Calculated properties

bare W(110), isopropoxodimethylaluminium adsorbed on a full inhibitor layer of acetylacetone (enol) (bound by Hacac → C5H7O2* + ½ H2; 2.7 per nm²), 1.48 nm² cell, gas at 10 Pa by transition-state theory on rev-vdW-DF2//r2SCAN+rVV10 (remark: not checked against measurements; with estimated vibrations) -> base-10 logarithm of the equilibrium fractional coverage of the intact adsorbate at 250 °C, without reactions -9.6
pristine Ru(0001), tricarbonyl(1,3-cyclohexadiene)ruthenium adsorbed on a full inhibitor layer of (dimethylamino)trimethylsilane (bound by SiMe3(NMe2) → SiC5H14N* + ½ H2; 1.9 per nm²), less one molecule per cell,, supercell area 1.57 nm², p_gas = 10 Pa by transition-state theory on rev-vdW-DF2//r2SCAN+rVV10 (remark: not checked against measurements; the inhibitors move aside, over an unknown barrier; with estimated vibrations) -> base-10 logarithm of the equilibrium fractional coverage of the intact adsorbate at 250 °C, without reactions 0.0
amorphous Si3N4 with 4.3 NH2 and 4.3 NH per nm², tetrakis(dimethylamido)hafnium adsorbed on a full inhibitor layer of butylamine (bound by BuNH2 → C4H11N*; 1.7 per nm²), less one molecule per cell,, 1.16 nm² cell, gas at 10 Pa by transition-state theory on ωB97M-V//r2SCAN+rVV10 (remark: not checked against measurements; one patch of a glass that a learned potential made; the slab has a lower form; with estimated vibrations) -> base-10 logarithm of the equilibrium fractional coverage of the intact adsorbate at 250 °C, without reactions -2.8
clean (100)-oriented TiN surface, bis(ethylbenzene)molybdenum adsorbed on a full inhibitor layer of acetic acid (bound by AcOH → C2H3O2* + ½ H2; 5.6 per nm²), less one molecule per cell,, supercell area 1.78 nm², p_gas = 10 Pa by transition-state theory on rev-vdW-DF2//r2SCAN+rVV10 (remark: not checked against measurements; with estimated vibrations) -> base-10 logarithm of the equilibrium fractional coverage of the intact adsorbate at 250 °C, without reactions -7.3
amorphous SiO2 with 4.1 OH/nm², Mo(CO)6 adsorbed on a full inhibitor layer of benzotriazole (bound by benzotriazole + OH* → C6H4N3* + H2O; 2.1 per nm²), less one molecule per cell,, supercell area 1.45 nm², p_gas = 10 Pa by transition-state theory on r2SCAN+rVV10 (remark: not checked against measurements; one patch of a glass that a learned potential made; the reference layer relaxed to a lower form; the slab has a lower form; with estimated vibrations) -> base-10 logarithm of the equilibrium fractional coverage of the intact adsorbate at 250 °C, without reactions -7.8
amorphous Al2O3 with 7.2 OH/nm², phenol adsorbed, supercell area 1.11 nm², p_gas = 10 Pa by transition-state theory on optB88-vdW//r2SCAN+rVV10 (remark: not checked against measurements; includes a surface proton's move; one patch of a glass that a learned potential made; the slab has a lower form) -> base-10 logarithm of the equilibrium fractional coverage of the intact adsorbate at 250 °C, without reactions -1.4
pristine Cu(111), bis(cyclopentadienyl)dimethylhafnium adsorbed, supercell area 0.88 nm², p_gas = 10 Pa by transition-state theory on rev-vdW-DF2//r2SCAN+rVV10 (remark: this method missed its lab check on desorption) -> base-10 logarithm of the equilibrium fractional coverage of the intact adsorbate at 250 °C, without reactions -7.2
amorphous HfO2 with 6.7 OH/nm², tetrakis(tert-butoxo)hafnium adsorbed on a full inhibitor layer of bis(dimethylamino)dimethylsilane (bound by SiMe2(NMe2)2 + H* → SiC4H12N* + C2H7N; 1.7 per nm²), less one molecule per cell,, supercell area 1.19 nm², p_gas = 10 Pa by transition-state theory on ωB97M-V//r2SCAN+rVV10 (remark: not checked against measurements; crowded by its periodic images; one patch of a glass that a learned potential made; with estimated vibrations) -> base-10 logarithm of the equilibrium fractional coverage of the intact adsorbate at 250 °C, without reactions -2.2